Formula	Space group	expt.	Method	Formation energy from the elements [eV atom⁻¹]
Bi4ThO12	P-31m	-	r²SCAN+rVV10	-1.32
CuAl2-type Mo₂B	-	formation enthalpy -25.5 kcal/mol (298 K)	DFT (r2SCAN)	-0.33
GaBe₂GeSiN₅	Cmc2₁	-	DFT (r2SCAN)	-0.94
Zr₂Sc₃KS₆	R3̄m	-	DFT (r2SCAN)	-1.92
YCa₅Ge₃	Pnma	-	DFT (r2SCAN)	-0.69
MgNiTe	F-43m	-	r²SCAN+rVV10	-0.49
CdBiO₂I	P4mm	-	r²SCAN+D4	-1.17
ordered In₀.₂Ga₀.₈Sb	I4̄	-	hybrid DFT (HSE06)	-0.24